Computed values

AsGa$_2$Pd$_8$ (space group C2/m)
functional: r²SCAN
n(As 4s) per atom summed over filled states: 1.6
As 4s-band center vs. E$_F$ (occupied states): -12.34 eV
n(As 4p) per atom summed over filled states: 3.4
As 4p-band center vs. E$_F$ (occupied states): -4.99 eV

Ru$_3$Y$_4$Zn (space group P4/mmm)
functional: r²SCAN
n(Y 4d) per atom summed over filled states: 2.1
Y 4d-band center vs. E$_F$ (occupied states): -1.96 eV
n(Ru 4d) per atom summed over filled states: 7.5
Ru 4d-band center vs. E$_F$ (occupied states): -1.66 eV
n(Zn 3d) per atom summed over filled states: 9.9
Zn 3d-band center vs. E$_F$ (occupied states): -7.51 eV

Au$_4$BiIn (space group Cmcm)
functional: r²SCAN
n(Au 5d) per atom summed over filled states: 9.7
Au 5d-band center vs. E$_F$ (occupied states): -4.52 eV
n(In 5s) per atom summed over filled states: 1.4
In 5s-band center vs. E$_F$ (occupied states): -5.41 eV
n(In 5p) per atom summed over filled states: 2.1
In 5p-band center vs. E$_F$ (occupied states): -3.67 eV

AlNi$_5$Si$_2$ (space group Pbam)
functional: r²SCAN
n(Ni 3d) per atom summed over filled states: 8.9
Ni 3d-band center vs. E$_F$ (occupied states): -2.44 eV
n(Al 3p) per atom summed over filled states: 2.5
Al 3p-band center vs. E$_F$ (occupied states): -5.16 eV
n(Si 3p) per atom summed over filled states: 3.0
Si 3p-band center vs. E$_F$ (occupied states): -5.16 eV

CuFe$_4$NiO$_8$ (space group C2/m)
functional: r2SCAN+U
n(O 2p) per atom summed over filled states: 5.2
normalized first moment of the occupied O 2p projected density of states about the VBM: -3.57 eV

FePd$_8$Pt$_2$ (space group C2/m)
functional: r²SCAN
n(Fe 3d) per atom summed over filled states: 6.3
Fe 3d-band center vs. E$_F$ (occupied states): -4.07 eV
n(Pd 4d) per atom summed over filled states: 9.3
Pd 4d-band center vs. E$_F$ (occupied states): -2.77 eV
n(Pt 5d) per atom summed over filled states: 9.0
Pt 5d-band center vs. E$_F$ (occupied states): -2.99 eV

AlN$_2$V$_4$Zn (space group P$\bar{6}$m2)
functional: r²SCAN
n(V 3d) per atom summed over filled states: 3.8
V 3d-band center vs. E$_F$ (occupied states): -2.51 eV
n(Zn 3d) per atom summed over filled states: 9.9
Zn 3d-band center vs. E$_F$ (occupied states): -7.16 eV
n(Al 3p) per atom summed over filled states: 2.3
Al 3p-band center vs. E$_F$ (occupied states): -3.68 eV

CrPt$_9$V$_2$ (space group P4/mmm)
functional: r²SCAN
n(V 3d) per atom summed over filled states: 3.7
V 3d-band center vs. E$_F$ (occupied states): -2.31 eV
n(Cr 3d) per atom summed over filled states: 4.9
Cr 3d-band center vs. E$_F$ (occupied states): -1.95 eV
n(Pt 5d) per atom summed over filled states: 8.9
Pt 5d-band center vs. E$_F$ (occupied states): -3.84 eV

Cu$_4$GePd (space group C2/m)
functional: r²SCAN
n(Ge 4p) per atom summed over filled states: 3.3
Ge 4p-band center vs. E$_F$ (occupied states): -4.48 eV

Fe$_7$Y$_2$ (space group R$\bar{3}$m)
functional: r²SCAN
n(Y 4d) per atom summed over filled states: 2.3
Y 4d-band center vs. E$_F$ (occupied states): -1.97 eV
n(Fe 3d) per atom summed over filled states: 6.8
Fe 3d-band center vs. E$_F$ (occupied states): -2.30 eV

I$_2$PZr$_2$ (space group P$\bar{3}$m1)
functional: r2SCAN+rVV10
n(Zr 4d) per atom summed over filled states: 3.1
Zr 4d-band center vs. E$_F$ (occupied states): -3.18 eV
n(P 3p) per atom summed over filled states: 3.7
P 3p-band center vs. E$_F$ (occupied states): -4.36 eV
n(I 5p) per atom summed over filled states: 5.2
I 5p-band center vs. E$_F$ (occupied states): -4.31 eV

CuAuGa (space group Ama2)
functional: r²SCAN
n(Cu 3d) per atom summed over filled states: 9.8
Cu 3d-band center vs. E$_F$ (occupied states): -2.98 eV
n(Au 5d) per atom summed over filled states: 9.6
Au 5d-band center vs. E$_F$ (occupied states): -5.33 eV
n(Ga 4s) per atom summed over filled states: 1.3
Ga 4s-band center vs. E$_F$ (occupied states): -6.76 eV

La$_5$Ru$_2$ (space group C2/c)
functional: r²SCAN
n(La 5d) per atom summed over filled states: 2.2
La 5d-band center vs. E$_F$ (occupied states): -1.59 eV
n(La 4f) per atom summed over filled states: 0.2
La 4f-band center vs. E$_F$ (occupied states): -1.59 eV
n(Ru 4d) per atom summed over filled states: 7.4
Ru 4d-band center vs. E$_F$ (occupied states): -2.06 eV

GdFeO3-type BiO$_3$Rh
functional: r²SCAN
n(O 2p) per atom summed over filled states: 4.9
normalized first moment of the occupied O 2p projected density of states about the VBM: -4.36 eV

ordered W$_{0.75}$Mo$_{0.25}$Te$_{0.5}$Se$_{0.5}$S (space group P3m1)
functional: r2SCAN+rVV10
n(W 5d) per atom summed over filled states: 5.0
W 5d-band center vs. E$_F$ (occupied states): -3.55 eV
n(Mo 4d) per atom summed over filled states: 5.1
Mo 4d-band center vs. E$_F$ (occupied states): -4.18 eV
n(Te 5s) per atom summed over filled states: 1.8
Te 5s-band center vs. E$_F$ (occupied states): -11.59 eV

K$_2$Co(C$_2$O$_4$)$_2$·6H$_2$O (space group P2$_1$/c)
functional: r2SCAN+U+rVV10
n(K 3p) per atom summed over filled states: 6.0
normalized first moment of the occupied K 3p projected density of states about the VBM: -11.57 eV
n(Co 3d) per atom summed over filled states: 7.2
normalized first moment of the occupied Co 3d projected density of states about the VBM: -1.98 eV
n(H 1s) per atom summed over filled states: 0.4
normalized first moment of the occupied H 1s projected density of states about the VBM: -7.40 eV

BiBr$_6$Cs$_2$In (space group P2$_1$/c)
functional: r2SCAN+rVV10
n(Cs 5p) per atom summed over filled states: 6.0
normalized first moment of the occupied Cs 5p projected density of states about the VBM: -8.70 eV
n(Bi 6s) per atom summed over filled states: 2.0
normalized first moment of the occupied Bi 6s projected density of states about the VBM: -11.08 eV
n(Bi 6p) per atom summed over filled states: 2.1
n(In 5s) per atom summed over filled states: 1.8

MgO$_9$Zr$_4$ (space group C2/m)
functional: r²SCAN
n(Zr 4d) per atom summed over filled states: 1.7
normalized first moment of the occupied Zr 4d projected density of states about the VBM: -3.18 eV
n(O 2p) per atom summed over filled states: 5.0
normalized first moment of the occupied O 2p projected density of states about the VBM: -2.14 eV

C$_{24}$H$_{24}$Cl$_2$CuN$_8$O$_{10}$ (space group P$\bar{1}$)
functional: r2SCAN+rVV10
n(Cu 3d) per atom summed over filled states: 9.3
normalized first moment of the occupied Cu 3d projected density of states about the VBM: -1.99 eV
n(C 2p) per atom summed over filled states: 2.7
normalized first moment of the occupied C 2p projected density of states about the VBM: -5.22 eV
n(O 2p) per atom summed over filled states: 4.7
normalized first moment of the occupied O 2p projected density of states about the VBM: -3.59 eV

AtGaO$_6$Sr (space group P$\bar{3}$1c)
functional: r²SCAN
n(Ga 4s) per atom summed over filled states: 0.5
normalized first moment of the occupied Ga 4s projected density of states about the VBM: -5.06 eV
n(Ga 4p) per atom summed over filled states: 0.7
normalized first moment of the occupied Ga 4p projected density of states about the VBM: -3.09 eV
n(At 6p) per atom summed over filled states: 1.5
normalized first moment of the occupied At 6p projected density of states about the VBM: -4.93 eV

SnTe$_5$Zr$_4$ (space group C2/m)
functional: r2SCAN+rVV10
n(Te 5s) per atom summed over filled states: 1.8
Te 5s-band center vs. E$_F$ (occupied states): -11.60 eV
n(Te 5p) per atom summed over filled states: 4.4
Te 5p-band center vs. E$_F$ (occupied states): -3.20 eV

BaInSb (space group Pnma)
functional: r2SCAN+rVV10
n(Ba 5p) per atom summed over filled states: 6.0
Ba 5p-band center vs. E$_F$ (occupied states): -14.14 eV
n(In 5s) per atom summed over filled states: 1.2
In 5s-band center vs. E$_F$ (occupied states): -6.06 eV
n(In 5p) per atom summed over filled states: 2.2
n(Sb 5s) per atom summed over filled states: 1.7

CuLa$_2$Si$_2$ (space group C2/m)
functional: r²SCAN
n(Si 3p) per atom summed over filled states: 3.0
Si 3p-band center vs. E$_F$ (occupied states): -2.46 eV

ClCuGdO$_6$Se$_2$ (space group P$\bar{1}$)
functional: r2SCAN+U
n(Se 4p) per atom summed over filled states: 2.1
normalized first moment of the occupied Se 4p projected density of states about the VBM: -4.78 eV
n(Cl 3p) per atom summed over filled states: 5.5
normalized first moment of the occupied Cl 3p projected density of states about the VBM: -1.68 eV
n(O 2p) per atom summed over filled states: 4.9
normalized first moment of the occupied O 2p projected density of states about the VBM: -2.74 eV

Br$_8$In$_3$K$_3$Zn (space group R$\bar{3}$m)
functional: r2SCAN+rVV10
n(K 3p) per atom summed over filled states: 6.0
normalized first moment of the occupied K 3p projected density of states about the VBM: -12.99 eV
n(Zn 3d) per atom summed over filled states: 10
normalized first moment of the occupied Zn 3d projected density of states about the VBM: -6.36 eV
n(In 5s) per atom summed over filled states: 1.9
normalized first moment of the occupied In 5s projected density of states about the VBM: -2.33 eV

AlNiRuZr (space group F$\bar{4}$3m)
functional: r²SCAN
n(Al 3p) per atom summed over filled states: 2.3
Al 3p-band center vs. E$_F$ (occupied states): -3.50 eV

CrPaS$_4$ (space group C2/c)
functional: r²SCAN
n(Cr 3d) per atom summed over filled states: 4.7
normalized first moment of the occupied Cr 3d projected density of states about the VBM: -2.13 eV
n(Pa 6d) per atom summed over filled states: 2.7
n(Pa 5f) per atom summed over filled states: 1.7
normalized first moment of the occupied Pa 5f projected density of states about the VBM: -1.60 eV
n(S 3p) per atom summed over filled states: 4.4

Ge$_2$In$_3$NiSr$_3$ (space group P$\bar{6}$2m)
functional: r²SCAN
n(Ni 3d) per atom summed over filled states: 9.0
Ni 3d-band center vs. E$_F$ (occupied states): -1.23 eV
n(In 5s) per atom summed over filled states: 1.3
In 5s-band center vs. E$_F$ (occupied states): -5.35 eV
n(In 5p) per atom summed over filled states: 2.4
In 5p-band center vs. E$_F$ (occupied states): -2.41 eV

AgF$_{10}$PXe$_2$ (space group I4/mcm)
functional: r2SCAN+rVV10
n(Ag 4d) per atom summed over filled states: 9.8
normalized first moment of the occupied Ag 4d projected density of states about the VBM: -0.92 eV
n(P 3p) per atom summed over filled states: 0.8
normalized first moment of the occupied P 3p projected density of states about the VBM: -7.49 eV
n(Xe 5p) per atom summed over filled states: 4.7
normalized first moment of the occupied Xe 5p projected density of states about the VBM: -3.47 eV

AcGeO$_6$Sb (space group P$\bar{3}$1c)
functional: r²SCAN
n(Ge 4p) per atom summed over filled states: 0.9
normalized first moment of the occupied Ge 4p projected density of states about the VBM: -3.87 eV
n(Sb 5s) per atom summed over filled states: 0.7
normalized first moment of the occupied Sb 5s projected density of states about the VBM: -7.31 eV
n(Sb 5p) per atom summed over filled states: 1.1
normalized first moment of the occupied Sb 5p projected density of states about the VBM: -3.99 eV

As$_3$BaFe$_3$ (space group P2$_1$/m)
functional: r²SCAN
n(As 4p) per atom summed over filled states: 4.1
As 4p-band center vs. E$_F$ (occupied states): -3.22 eV

Ag$_2$In$_4$Sr (space group Pnma)
functional: r²SCAN
n(Ag 4d) per atom summed over filled states: 9.8
Ag 4d-band center vs. E$_F$ (occupied states): -5.29 eV
n(In 5s) per atom summed over filled states: 1.3
In 5s-band center vs. E$_F$ (occupied states): -5.35 eV
n(In 5p) per atom summed over filled states: 2.2
In 5p-band center vs. E$_F$ (occupied states): -2.77 eV